{"formula": "(100) CrGaO6Sn surface", "sg": "P4_2nm, no. 102", "case": "terminated by 3 O, with GaCrSn beneath", "xc": "r²SCAN", "magnetization integrated within the sphere around each topmost Cr atom [μ_B]": 0.02}
{"formula": "BeGeN2", "sg": "Pna21", "xc": "r²SCAN", "V/N [A^3/atom]": 9}
{"formula": "La2RuIr3P4", "sg": "P-4m2", "case": "(001) surface, ending in half a plane of La over Ir and, on the other side, ending in half a plane of La over P", "xc": "r²SCAN", "mean E_surf [J/m²]": 1.56, "mean direction-averaged surface stress (tensile positive) [N/m]": 1.7}
{"formula": "(110) Cu2HgSe2SnTe2 surface", "sg": "C2, no. 5", "case": "Hg-terminated, with Te beneath", "xc": "r2SCAN+rVV10", "work function Φ [eV]": 5.1}